DFT results

Formula, Space group, Functional, Result
ordered MgS0.5Te0.5, #122, DFT-r2SCAN, energy relative to the R3m phase -42.39 meV per atom
titanium oxide Ti6O, #162, PET-OMAD-S (machine-learned potential), frequency of the lowest Γ-point optical mode (negative values denote imaginary frequencies) 148.3 1/cm